First-principles data

Task: estimate the r2SCAN+rVV10 result for the reaction O-SiH2(OH)* + H2O → O-SiH(OH)2* + H2 (co-reactant's ligand exchange; following O-H* + SiH2(NEt2)2 → O-SiH2(NEt2)* + HNEt2 and then O-SiH2(NEt2)* + H2O → O-SiH2(OH)* + HNEt2; the grafted Si is bonded to one O of the surface) on (101) face of α-cristobalite (SiO2) bearing 4.9 single silanols (≡Si–OH) per square nanometre (1.63 nm² cell) (remark: not checked against measurements).
Answer: adsorption energy before reaction (negative if bound) -0.77 eV, reaction energy (from the separated reactants to the separated products) -1.29 eV, reaction energy (from the separated reactants to the adsorbed products, before desorption) -1.35 eV and desorption energy of the gaseous product 0.06 eV